First-principles data

| formula | case | theory | ⟨r(Cu–S_lig)⟩ [Å] | ⟨r(Cu–OH2)⟩ [Å] | no. of H-bonds donated to outer H₂O | count of accepted hydrogen bonds from outer-sphere water |
|---|---|---|---|---|---|---|
| aqueous [Cu(S2O3)(H2O)3]⁻ | roughly seesaw, singlet, ligand bound by 1 S; ligand, in any protonation state: thiosulfate | B3LYP-D4/C-PCM with 12 explicit outer waters | 2.216 | 2.268 | 4 | 7 |